amorphous phase of In-Ga-Zn-O with 4:2:3 cation stoichiometry, O atom (bonded to 1 In, 1 Ga and 1 Zn; 3.48 Å from the defect) at an O vacancy holding one H (charge +1; as H on metal; the missing O was bonded to 2 In and 2 Zn; nearest metals In at 2.0 Å, Zn at 2.2 Å, In at 2.3 Å, Zn at 2.6 Å and In at 3.4 Å) by r²SCAN (remark: such values missed their lab check; a learned potential made the glass) → C_Q (e²qQ/h) of ¹⁷O 4.97 MHz, EFG tensor asymmetry 0.46
amorphous InGaZnO4, O atom (bonded to 2 In, 1 Ga and 1 Zn; 2.80 Å from the defect) at an O vacancy holding one H (charge +1; as H on metal; the missing O was bonded to 1 In, 2 Ga and 1 Zn; nearest metals Ga at 1.8 Å, Zn at 2.1 Å, In at 2.3 Å, Ga at 2.3 Å and Ga at 3.4 Å) by r²SCAN (remark: such values missed their lab check; a learned potential made the glass) → C_Q (e²qQ/h) of ¹⁷O -2.15 MHz, EFG tensor asymmetry 0.88
amorphous phase of In-Ga-Zn-O with 1:1:4 cation stoichiometry, O atom (bonded to 1 In and 3 Zn; 3.44 Å from the defect) at interstitial H (charge +1; as a hydroxyl; nearest metals Zn at 2.4 Å, Ga at 2.5 Å, Zn at 2.7 Å, Zn at 2.7 Å and Zn at 2.7 Å) by LAK on r²SCAN geometries (remark: such values missed their lab check; a learned potential made the glass; includes a lasting rearrangement of the glass) → C_Q (e²qQ/h) of ¹⁷O 1.99 MHz
amorphous phase of In-Ga-Zn-O with 4:1:1 cation stoichiometry, O atom (bonded to 2 In and 1 Ga at 1.85 to 2.17 Å), sample 4, generated by quenching, no defect introduced by LAK on r²SCAN geometries (remark: such values missed their lab check; a learned potential made the glass) → C_Q (e²qQ/h) of ¹⁷O 4.83 MHz
amorphous In-Zn oxide (In:Zn = 1:1), O atom (bonded to 2 In and 2 Zn at 1.97 to 2.23 Å), defect-free, quenched sample 3 by r²SCAN with semicore states (remark: such values missed their lab check; a learned potential made the glass) → C_Q (e²qQ/h) of ¹⁷O -1.81 MHz
amorphous In-Ga-Zn oxide (In:Ga:Zn = 2:1:2), O atom (bonded to 3 In and 1 Zn; 3.05 Å from the defect) at an O vacancy holding one H (charge -1; as H on metal; the missing O was bonded to 2 In, 1 Ga and 1 Zn; nearest metals Zn at 1.9 Å, In at 2.0 Å, In at 2.5 Å, Ga at 2.6 Å and Zn at 3.2 Å) by r²SCAN (remark: such values missed their lab check; a learned potential made the glass; metals trap two of the electrons, and in HSE06 such forms are almost never as stable as charge +1) → C_Q (e²qQ/h) of ¹⁷O 2.30 MHz, EFG tensor asymmetry 0.38
amorphous phase of In-Ga-Zn-O with 2:1:1 cation stoichiometry, O atom (bonded to 2 In and 1 Ga; 3.75 Å from the defect) at an O vacancy holding two H (charge +2; as one H on metal and a hydroxyl; the missing O was bonded to 1 In, 1 Ga and 2 Zn; nearest metals In at 1.8 Å, Zn at 2.0 Å, Zn at 2.2 Å, Ga at 2.4 Å and Zn at 3.6 Å) by LAK on r²SCAN geometries (remark: such values missed their lab check; a learned potential made the glass) → C_Q (e²qQ/h) of ¹⁷O 5.40 MHz
amorphous phase of In-Ga-Zn-O with 3:1:2 cation stoichiometry, O atom (bonded to 3 In and 1 Zn at 1.94 to 2.33 Å), sample 1, generated by quenching, no defect introduced by HSE06 on r²SCAN geometries (remark: such values missed their lab check; a learned potential made the glass) → C_Q (e²qQ/h) of ¹⁷O 1.76 MHz
amorphous phase of In-Ga-Zn-O with 3:1:1 cation stoichiometry, O atom (bonded to 3 In and 1 Zn at 1.98 to 2.46 Å), sample 3, generated by quenching, no defect introduced by LAK on r²SCAN geometries (remark: such values missed their lab check; a learned potential made the glass) → C_Q (e²qQ/h) of ¹⁷O 2.46 MHz
amorphous InZnO_x (In/Zn = 2/1), O atom (bonded to 4 In at 2.13 to 2.26 Å), sample 1, generated by quenching, no defect introduced by LAK on r²SCAN geometries (remark: such values missed their lab check; a learned potential made the glass) → C_Q (e²qQ/h) of ¹⁷O 1.12 MHz
amorphous phase of In-Ga-Zn-O with 1:2:1 cation stoichiometry, O atom (bonded to 2 In and 1 Ga; 2.76 Å from the defect) at an O vacancy holding two H (charge 0; as two H on metals; the missing O was bonded to 3 In; nearest metals In at 2.1 Å, In at 2.1 Å, In at 2.1 Å, Ga at 3.2 Å and Zn at 3.7 Å) by HSE06 on r²SCAN geometries (remark: such values missed their lab check; a learned potential made the glass) → C_Q (e²qQ/h) of ¹⁷O 5.04 MHz
amorphous InZnO_x (In/Zn = 1/5), O atom (bonded to 4 Zn; 3.06 Å from the defect) at interstitial H (charge -1; as a hydroxyl; nearest metals Zn at 2.4 Å, Zn at 2.5 Å, Zn at 2.5 Å, Zn at 2.6 Å and Zn at 2.7 Å) by HSE06 on r²SCAN geometries (remark: such values missed their lab check; a learned potential made the glass; metals trap two of the electrons, and in HSE06 such forms are almost never as stable as charge +1; includes a lasting rearrangement of the glass) → C_Q (e²qQ/h) of ¹⁷O 1.03 MHz
amorphous phase of In-Ga-Zn-O with 10:1:1 cation stoichiometry, O atom (bonded to 4 In; 3.84 Å from the defect) at an O vacancy (charge +2; the missing O was bonded to 2 In and 1 Ga; nearest metals In at 2.0 Å, In at 2.2 Å, Ga at 2.3 Å, In at 3.6 Å and Zn at 3.8 Å) by r²SCAN (remark: such values missed their lab check; a learned potential made the glass; includes a lasting rearrangement of the glass) → C_Q (e²qQ/h) of ¹⁷O 1.61 MHz, EFG tensor asymmetry 0.73